Computed values

| Compound | Space group | Theory | Result |
|---|---|---|---|
| GdNaK$_2$F$_6$ | Fm$\bar{3}$m | r²SCAN | computed E$_g$ 6.2 eV |
| Mg$_2$LiSi | Fm$\bar{3}$m | HSE | mass density 1.94 g/cm³; decomposition energy (negative if stable) 185 meV per atom |
| NaLa$_2$C$_3$O$_9$F | P$\bar{6}$m2 | r²SCAN | mass density 4.26 g/cm³; decomposition energy (negative if stable) -6 meV per atom; E$_{coh}$ 6.19 eV atom⁻¹ |
| Ag3NbSe4 | I-42m | r²SCAN+rVV10 | computed E$_g$ 0.8 eV |
| In$_4$Pt$_5$U$_2$ | P$\bar{3}$m1 | r²SCAN | mass density 13.55 g/cm³; decomposition energy (negative if stable) 60 meV per atom; E$_{coh}$ 5.15 eV atom⁻¹; total DOS at the Fermi energy 0.65 per eV per atom |
| BeSO4 | I-4 | HSE | computed minimum direct band gap 9.35 eV |
| Zn$_2$Ir$_2$Ca | P4/nmm | r²SCAN | net magnetization 0.0 μB/atom |
| HfTl$_2$Cl$_6$ | Fm$\bar{3}$m | r²SCAN+rVV10 | E$_f$ -1.8 eV atom⁻¹ |
| FeTiSi | Ima2 | GGA-PBE | E$_f$ -0.7 eV atom⁻¹ |
| low-temperature GaLiSi$_2$O$_6$ clinopyroxene | - | the Bethe-Salpeter equation (on r²SCAN's bands) | lowest singlet exciton binding energy from the Bethe–Salpeter equation 0.641 eV; splitting between the lowest singlet and the lowest bright exciton 90 meV; energy difference ΔE between the first non-dark singlet state and the lowest singlet state 90 meV; first bright exciton's total oscillator strength 0.35 per nm³; oscillator strength f of the lowest-energy bright exciton, maximized over light polarization 1.0 per nm³; E(S$_1$) − E(T$_1$) 110.5 meV |
| Fe3Zn | Pm-3m | GGA-PBE | atomic volume 12 Å³/atom |
| Ni$_3$Sr$_6$N | P$\bar{3}$m1 | r²SCAN | atomic volume 32 Å³/atom |